Computed values

1. diamond cubic Si (space group Fd-3m), Zn on Si's site next to Zn on Si's site, charge -2, atom: Si with 1 Zn at 2.33 Å and 3 Si at 2.33 to 2.36 Å, 2.3 Å from the defect: r2SCAN ΔSCF (remark: such values missed their lab check; one k-point can split like atoms by about 0.3 eV; the frozen core may make Si's shifts 10 to 20% too large) core-level Si 2p binding-energy shift (relative to the perfect crystal) -1.13 eV, initial-state part of the Si 2p shift (relative to the perfect crystal) -1.10 eV, final-state (screening) part of the Si 2p shift (relative to the perfect crystal) -0.03 eV
2. a-Ta2O5 with a surface OH coverage of 4.7 per nm², reaction O-H* + MoCl5 → O-MoCl4* + HCl at a full inhibitor layer of butanethiol (bound by BuSH + OH* → C4H9S* + H2O; 3.1 per nm²), A = 1.27 nm², P = 10 Pa: transition-state theory on rev-vdW-DF2//r2SCAN+rVV10 (remark: not checked against measurements; from a constrained structure, not a true saddle; one patch of a glass that a learned potential made; other bonds change too; the reference layer relaxed to a lower form; the slab has a lower form; with estimated vibrations) log10 of the net rate per site in s⁻¹, ignoring competing reactions (250 °C) -1.7, log10 of the net rate per site in s⁻¹, ignoring competing reactions (400 °C) -1.4, log10 of the net rate per site in s⁻¹, ignoring competing reactions (550 °C) -1.1
3. gaseous CF2Br2, name: dibromodifluoromethane: r2SCAN-D4//ωB97X-D3(BJ) adiabatic ionization energy 10.33 eV
4. H impurity at a coherent Rh(111)–Ru(0001) interface, areal solute density 1/0.75 nm⁻², commensurate 1:1 surface cells, θ = 0°, ε(Ru) = -0.6%, -0.6%: RPBE (remark: the same calculation in r2SCAN missed its lab check; an idealized interface, with no sites tried inside the Ru; the conductor would break within itself first) Rice-Wang change in the work of separation per solute atom (negative if embrittling) (solute on the Rh fracture surface) -0.72 eV